Task: estimate the SCAN result for NaSr<sub>2</sub>O<sub>6</sub>Br [Fm-3m].
Answer: theoretical direct band gap 1.451 eV

Q: What does DFT-r2SCAN give for AlCa$_2$NbO$_6$ [P4/mmm, no. 123]?
A: The theoretical direct band gap is 1.988 eV.

Q: What does HSE06+D3(BJ) give for Bi$_4$Sb$_2$SeTe$_5$ [P3m1, no. 156] (remark: doubtful: the gap is so narrow that the bands may be crossed or inverted)?
A: The theoretical direct band gap is 0.137 eV.

Task: estimate the vdW-DF result for ordered W$_{0.75}$Mo$_{0.25}$Se$_2$ [Pmm2, no. 25] ((010) plane strained biaxially by +1.5%, remaining dimensions unchanged).
Answer: theoretical direct band gap 1.251 eV